DFT results

formula, symmetry, case, theory, remark, substitution energy [eV]
ordered TiSe₁.₅Te₀.₅, P3m1, "iodine replacing selenium (ISe) (site 3 of 3), 1 in 12", DFT-LDA, doubtful: it includes the strain energy of another functional's geometry, -0.24